First-principles data

## anatase titanium dioxide, Au interstitial (Au$_{i}$)
DFT-HSE06 results
remark: this charge state isn't settled
nearest-neighbour distance d$_{NN}$ of Au (neighbour: O), charge +3: 1.97 Å
nearest-neighbour distance d$_{NN}$ of Au (neighbour: O), charge +1: 2.03 Å